## low-density non-crystalline InGaZnO4 (mass density 5.24 g/cm³), Zn atom (bonded to 4 O; to 3 O without the defect; 3.80 Å from the defect) at an O vacancy holding two H (charge 0; as two H on metals; the missing O was bonded to 1 In, 1 Ga and 1 Zn; nearest metals Ga at 1.7 Å, Zn at 1.8 Å, In at 2.7 Å, Zn at 2.8 Å and In at 3.5 Å)
HSE06 on r2SCAN geometries results
remark: such values missed their lab check; a learned potential made the glass
⁶⁷Zn NMR quadrupolar coupling parameter C_Q: 24.8 MHz

## indium zinc oxide (amorphous, 1 In per 2 Zn), Zn atom (bonded to 4 O; 2.64 Å from the defect) at interstitial H (charge -1; as a hydroxyl; nearest metals Zn at 2.5 Å, Zn at 2.5 Å, In at 2.5 Å, Zn at 2.6 Å and Zn at 2.8 Å)
LAK on r2SCAN geometries results
remark: such values missed their lab check; a learned potential made the glass; metals trap two of the electrons, and in HSE06 such forms are almost never as stable as charge +1
⁶⁷Zn NMR quadrupolar coupling parameter C_Q: 26.0 MHz

## amorphous phase of In-Ga-Zn-O with 3:1:1 cation stoichiometry, Zn atom (bonded to 4 O at 1.92 to 2.00 Å), defect-free, quenched sample 2
LAK on r2SCAN geometries results
remark: such values missed their lab check; a learned potential made the glass
⁶⁷Zn NMR quadrupolar coupling parameter C_Q: -15.7 MHz

## indium zinc oxide (amorphous, 1 In per 5 Zn), Zn atom (bonded to 4 O; 2.56 Å from the defect) at an O vacancy holding two H (charge +2; as one H on metal and a hydroxyl; the missing O was bonded to 3 In; nearest metals In at 2.1 Å, In at 2.2 Å, In at 2.9 Å, Zn at 3.5 Å and In at 3.6 Å)
r2SCAN results
remark: such values missed their lab check; a learned potential made the glass
⁶⁷Zn NMR quadrupolar coupling parameter C_Q: 12.8 MHz
quadrupolar asymmetry: 0.36

## amorphous phase of In-Ga-Zn-O with 5:1:6 cation stoichiometry, Zn atom (bonded to 4 O at 1.95 to 2.05 Å), defect-free, quenched sample 1
HSE06 on r2SCAN geometries results
remark: such values missed their lab check; a learned potential made the glass
⁶⁷Zn NMR quadrupolar coupling parameter C_Q: 21.5 MHz

## amorphous Ga-Zn oxide (Ga:Zn = 1:2), Zn atom (bonded to 4 O; 3.34 Å from the defect) at an O vacancy holding one H (charge -1; as H on metal; the missing O was bonded to 2 Ga and 1 Zn; nearest metals Zn at 1.6 Å, Ga at 1.8 Å, Zn at 3.0 Å, Ga at 3.2 Å and Zn at 3.3 Å)
HSE06 on r2SCAN geometries results
remark: such values missed their lab check; a learned potential made the glass; metals trap two of the electrons, and in HSE06 such forms are almost never as stable as charge +1
⁶⁷Zn NMR quadrupolar coupling parameter C_Q: -19.0 MHz

## amorphous In-Ga-Zn oxide (In:Ga:Zn = 2:1:1), Zn atom (bonded to 4 O at 1.89 to 2.05 Å), defect-free, quenched sample 3
r2SCAN with semicore states results
remark: such values missed their lab check; a learned potential made the glass
⁶⁷Zn NMR quadrupolar coupling parameter C_Q: -11.7 MHz

## amorphous phase of In-Ga-Zn-O with 1:1:2 cation stoichiometry, Zn atom (bonded to 5 O at 1.97 to 2.29 Å), defect-free, quenched sample 6
HSE06 on r2SCAN geometries results
remark: such values missed their lab check; a learned potential made the glass
⁶⁷Zn NMR quadrupolar coupling parameter C_Q: 31.1 MHz

## amorphous In-Ga-Zn oxide (In:Ga:Zn = 1:3:6), Zn atom (bonded to 5 O at 1.91 to 2.34 Å), defect-free, quenched sample 4
r2SCAN results
remark: such values missed their lab check; a learned potential made the glass
⁶⁷Zn NMR quadrupolar coupling parameter C_Q: -27.7 MHz
quadrupolar asymmetry: 0.87

## amorphous phase of In-Ga-Zn-O with 3:1:2 cation stoichiometry, Zn atom (bonded to 4 O; 3.55 Å from the defect) at an O vacancy (charge 0; the missing O was bonded to 2 In and 1 Ga; nearest metals In at 1.5 Å, In at 1.6 Å, Ga at 2.9 Å, Ga at 3.1 Å and In at 3.4 Å)
HSE06 on r2SCAN geometries results
remark: such values missed their lab check; a learned potential made the glass; it may ionize in a larger cell; includes a lasting rearrangement of the glass; the sign means little, as η is near 1
⁶⁷Zn NMR quadrupolar coupling parameter C_Q: -17.2 MHz

## amorphous In-Zn oxide (In:Zn = 1:3), Zn atom (bonded to 4 O; 3.51 Å from the defect) at an O vacancy (charge +2; the missing O was bonded to 2 In and 2 Zn; nearest metals In at 2.2 Å, Zn at 2.5 Å, Zn at 2.5 Å, In at 2.7 Å and In at 3.2 Å)
r2SCAN results
remark: such values missed their lab check; a learned potential made the glass
⁶⁷Zn NMR quadrupolar coupling parameter C_Q: 20.5 MHz
quadrupolar asymmetry: 0.86

## amorphous phase of In-Ga-Zn-O with 1:1:4 cation stoichiometry, Zn atom (bonded to 4 O at 1.94 to 2.06 Å), defect-free, quenched sample 3
r2SCAN with semicore states results
remark: such values missed their lab check; a learned potential made the glass
⁶⁷Zn NMR quadrupolar coupling parameter C_Q: 12.7 MHz

## amorphous In-Ga-Zn oxide (In:Ga:Zn = 4:1:1), Zn atom (bonded to 3 O at 1.90 to 1.92 Å), defect-free, quenched sample 2
r2SCAN results
remark: such values missed their lab check; a learned potential made the glass
⁶⁷Zn NMR quadrupolar coupling parameter C_Q: 50.8 MHz
quadrupolar asymmetry: 0.24

## amorphous phase of In-Ga-Zn-O with 1:2:1 cation stoichiometry, Zn atom (bonded to 4 O; 2.44 Å from the defect) at interstitial H (charge +1; as a hydroxyl; nearest metals Ga at 2.3 Å, Zn at 2.4 Å, Ga at 2.5 Å, Zn at 2.7 Å and Ga at 2.9 Å)
LAK on r2SCAN geometries results
remark: such values missed their lab check; a learned potential made the glass
⁶⁷Zn NMR quadrupolar coupling parameter C_Q: 21.7 MHz

## amorphous In-Ga-Zn oxide (In:Ga:Zn = 2:1:2), Zn atom (bonded to 5 O; 2.66 Å from the defect) at interstitial H (charge -1; as a hydroxyl; nearest metals Ga at 2.3 Å, In at 2.4 Å, Zn at 2.7 Å, In at 2.7 Å and Zn at 2.8 Å)
r2SCAN results
remark: such values missed their lab check; a learned potential made the glass; it may ionize in a larger cell; metals trap two of the electrons, and in HSE06 such forms are almost never as stable as charge +1
⁶⁷Zn NMR quadrupolar coupling parameter C_Q: -17.2 MHz
quadrupolar asymmetry: 0.82

## amorphous phase of In-Ga-Zn-O with 4:2:3 cation stoichiometry, Zn atom (bonded to 4 O; to 5 O without the defect; 3.87 Å from the defect) at interstitial H (charge -1; as a hydroxyl; nearest metals Zn at 2.7 Å, Ga at 2.7 Å, Zn at 2.7 Å, In at 2.8 Å and In at 3.0 Å)
LAK on r2SCAN geometries results
remark: such values missed their lab check; a learned potential made the glass; metals trap two of the electrons, and in HSE06 such forms are almost never as stable as charge +1; includes a lasting rearrangement of the glass
⁶⁷Zn NMR quadrupolar coupling parameter C_Q: 16.1 MHz